Simulation summary

formula & case & theory & remark & result \\
\hline
amorphous In-Zn-O with In:Zn = 2:1 & In atom (bonded to 5 O at 2.04 to 2.17 Å) (the lower in coupling of 2 such), quenched structure 6, no defects & LAK on r2SCAN geometries & such values missed their lab check, which had only other elements; a learned potential made the glass & ¹¹⁵In quadrupolar coupling constant C_Q -191 MHz \\
amorphous In-Ga-O with In:Ga = 1:1 & In atom (bonded to 4 O; to 5 O without the defect; 3.87 Å from the defect) at an O vacancy (charge +2; the missing O was bonded to 1 In and 2 Ga; nearest metals Ga at 2.1 Å, In at 2.3 Å, Ga at 2.4 Å, Ga at 3.0 Å and In at 3.5 Å) & r²SCAN & such values missed their lab check, which had only other elements; a learned potential made the glass & ¹¹⁵In quadrupolar coupling constant C_Q 313 MHz; η (EFG) 0.39 \\
amorphous In-Zn-O with In:Zn = 5:1 & In atom (bonded to 6 O; 3.92 Å from the defect) at an O vacancy (charge 0; the missing O was bonded to 3 In; nearest metals In at 1.7 Å, In at 1.8 Å, In at 2.1 Å, In at 3.5 Å and In at 3.8 Å) & HSE06 on r2SCAN geometries & such values missed their lab check, which had only other elements; a learned potential made the glass; it may ionize in a larger cell & ¹¹⁵In quadrupolar coupling constant C_Q 195 MHz \\
amorphous In-Ga-Zn-O (In:Ga:Zn = 1:2:1) & In atom (bonded to 6 O; to 5 O without the defect; 2.70 Å from the defect) at interstitial H (charge -1; as a hydroxyl; nearest metals In at 2.5 Å, Zn at 2.6 Å, In at 2.7 Å, In at 2.7 Å and Zn at 2.8 Å) & LAK on r2SCAN geometries & such values missed their lab check, which had only other elements; a learned potential made the glass; it may ionize in a larger cell; metals trap two of the electrons, and in HSE06 such forms are almost never as stable as charge +1; includes a lasting rearrangement of the glass & ¹¹⁵In quadrupolar coupling constant C_Q 238 MHz \\
amorphous In-Ga-O with In:Ga = 2:1 & In atom (bonded to 6 O at 2.13 to 2.48 Å), quenched structure 6, no defects & LAK on r2SCAN geometries & such values missed their lab check, which had only other elements; a learned potential made the glass & ¹¹⁵In quadrupolar coupling constant C_Q 243 MHz \\
amorphous In-Ga-Zn-O (In:Ga:Zn = 1:4:1) & In atom (bonded to 6 O; 2.69 Å from the defect) at interstitial H (charge +1; as a hydroxyl; nearest metals Ga at 2.4 Å, In at 2.7 Å, Ga at 3.0 Å, Zn at 3.1 Å and Ga at 3.4 Å) & LAK on r2SCAN geometries & such values missed their lab check, which had only other elements; a learned potential made the glass; the sign means little, as η is near 1 & ¹¹⁵In quadrupolar coupling constant C_Q -128 MHz \\
amorphous In-Ga-Zn-O (In:Ga:Zn = 2:1:3) & In atom (bonded to 6 O at 2.08 to 2.40 Å), quenched structure 6, no defects & LAK on r2SCAN geometries & such values missed their lab check, which had only other elements; a learned potential made the glass & ¹¹⁵In quadrupolar coupling constant C_Q 178 MHz \\
amorphous In-Ga-Zn-O (In:Ga:Zn = 3:2:1) & In atom (bonded to 6 O at 2.15 to 2.36 Å), quenched structure 8, no defects & r2SCAN with semicore states & such values missed their lab check, which had only other elements; a learned potential made the glass & ¹¹⁵In quadrupolar coupling constant C_Q -261 MHz \\
amorphous In-Ga-Zn-O (In:Ga:Zn = 3:1:1) & In atom (bonded to 4 O and 1 H; to 5 O without the defect; 1.99 Å from the defect) at an O vacancy holding one H (charge +1; as H on metal; the missing O was bonded to 2 In and 1 Ga; nearest metals Ga at 1.8 Å, In at 2.1 Å, In at 2.6 Å, In at 3.2 Å and In at 3.7 Å) & HSE06 on r2SCAN geometries & such values missed their lab check, which had only other elements; a learned potential made the glass & ¹¹⁵In quadrupolar coupling constant C_Q -318 MHz \\
amorphous In-Ga-Zn-O (In:Ga:Zn = 4:1:1) & In atom (with a share of the trapped electrons; neighbours O at 2.10, 2.12, 2.21 and 2.25 Å; H at 2.35 Å; nearest metal In at 2.99 Å; 1.93 Å from the defect) at an O vacancy with one H 2.5 Å away (charge -1; as H on metal; the missing O was bonded to 4 In; the metals nearest to the vacant site are In at 1.9 Å, In at 2.0 Å, In at 2.0 Å, In at 2.4 Å and In at 3.7 Å) & LAK on r2SCAN geometries & such values missed their lab check, which had only other elements; a learned potential made the glass; the structure isn't a minimum in HSE06; it may ionize in a larger cell; metals trap two of the electrons, and in HSE06 such forms are almost never as stable as charge +1; includes a lasting rearrangement of the glass & ¹¹⁵In quadrupolar coupling constant C_Q -204 MHz; η (EFG) 0.44 \\
amorphous In-Zn-O with In:Zn = 1:3 & In atom (bonded to 6 O at 2.07 to 2.37 Å), quenched structure 6, no defects & r2SCAN with semicore states & such values missed their lab check, which had only other elements; a learned potential made the glass & ¹¹⁵In quadrupolar coupling constant C_Q -237 MHz \\
amorphous In-Ga-Zn-O (In:Ga:Zn = 5:1:6) & In atom (bonded to 5 O; 3.99 Å from the defect) at an O vacancy (charge 0; the missing O was bonded to 2 In and 2 Zn; nearest metals In at 1.7 Å, Zn at 1.7 Å, In at 2.4 Å, Zn at 2.7 Å and Zn at 3.1 Å) & r²SCAN & such values missed their lab check, which had only other elements; a learned potential made the glass & ¹¹⁵In quadrupolar coupling constant C_Q 115 MHz; η (EFG) 0.38 \\